First-principles data

| compound | case | theory | remark | result |
|---|---|---|---|---|
| non-crystalline In–Ga–Zn oxide with [In]:[Ga]:[Zn] = 3:1:2 | O atom (bonded to 2 In, 1 Ga and 1 Zn; to 1 In, 1 Ga and 1 Zn without the defect; 2.90 Å from the defect) at interstitial H (charge +1; as a hydroxyl; nearest metals In at 2.5 Å, Zn at 2.5 Å, Zn at 2.5 Å, Ga at 2.7 Å and Ga at 3.0 Å) | r²SCAN | such values missed their lab check; a learned potential made the glass | nuclear quadrupole coupling constant C_Q of ¹⁷O 2.81 MHz; η (EFG) 0.49 |
| non-crystalline In–Ga–Zn oxide with [In]:[Ga]:[Zn] = 5:1:6 | O atom (bonded to 2 In and 2 Zn; 3.22 Å from the defect) at interstitial H (charge -1; as a hydroxyl; nearest metals Zn at 2.5 Å, In at 2.6 Å, In at 2.6 Å, Ga at 2.7 Å and Zn at 2.9 Å) | LAK on r2SCAN geometries | such values missed their lab check; a learned potential made the glass; it may ionize in a larger cell; metals trap two of the electrons, and in HSE06 such forms are almost never as stable as charge +1 | nuclear quadrupole coupling constant C_Q of ¹⁷O -3.42 MHz |
| amorphous InGaO_x (In/Ga = 1/1) | O atom (bonded to 2 In and 1 Ga at 1.86 to 2.18 Å), defect-free, quenched sample 3 | HSE06 on r2SCAN geometries | such values missed their lab check; a learned potential made the glass | nuclear quadrupole coupling constant C_Q of ¹⁷O 6.30 MHz |
| non-crystalline In–Ga–Zn oxide with [In]:[Ga]:[Zn] = 1:1:4 | O atom (bonded to 1 In and 3 Zn; 2.84 Å from the defect) at interstitial H (charge -1; as a hydroxyl; nearest metals Ga at 2.5 Å, Zn at 2.6 Å, Zn at 2.6 Å, In at 2.6 Å and Zn at 2.7 Å) | LAK on r2SCAN geometries | such values missed their lab check; a learned potential made the glass; it may ionize in a larger cell; metals trap two of the electrons, and in HSE06 such forms are almost never as stable as charge +1 | nuclear quadrupole coupling constant C_Q of ¹⁷O 0.90 MHz |
| amorphous In-Ga-Zn oxide (In:Ga:Zn = 2:2:1) | O atom (bonded to 2 In, 1 Ga and 1 Zn; 3.86 Å from the defect) at interstitial H (charge -1; as a hydroxyl; nearest metals Ga at 2.4 Å, In at 2.6 Å, In at 2.6 Å, In at 2.6 Å and In at 2.9 Å) | LAK on r2SCAN geometries | such values missed their lab check; a learned potential made the glass; it may ionize in a larger cell; metals trap two of the electrons, and in HSE06 such forms are almost never as stable as charge +1 | nuclear quadrupole coupling constant C_Q of ¹⁷O 1.98 MHz |
| non-crystalline In–Ga–Zn oxide with [In]:[Ga]:[Zn] = 4:2:3 | O atom (bonded to 2 Ga and 1 Zn at 1.84 to 1.99 Å), defect-free, quenched sample 3 | r2SCAN with semicore states | such values missed their lab check; a learned potential made the glass | nuclear quadrupole coupling constant C_Q of ¹⁷O 5.32 MHz |
| non-crystalline In–Ga–Zn oxide with [In]:[Ga]:[Zn] = 3:1:1 | O atom (bonded to 2 In and 2 Zn; 2.70 Å from the defect) at an O vacancy (charge +2; the missing O was bonded to 2 In and 1 Zn; nearest metals In at 2.6 Å, In at 2.6 Å, Zn at 2.9 Å, Ga at 3.1 Å and In at 3.5 Å) | HSE06 on r2SCAN geometries | such values missed their lab check; a learned potential made the glass; includes a lasting rearrangement of the glass | nuclear quadrupole coupling constant C_Q of ¹⁷O 3.20 MHz |
| amorphous InGaZnO₄ cooled from the melt at 3 K/ps | O atom (bonded to 2 In and 2 Ga; to 1 In, 2 Ga and 1 Zn without the defect; 2.03 Å from the defect) at an O vacancy (charge +2; the missing O was bonded to 3 In; nearest metals In at 2.2 Å, In at 2.3 Å, In at 2.4 Å, Zn at 2.8 Å and Ga at 3.4 Å) | LAK on r2SCAN geometries | such values missed their lab check; a learned potential made the glass; includes a lasting rearrangement of the glass | nuclear quadrupole coupling constant C_Q of ¹⁷O 2.91 MHz |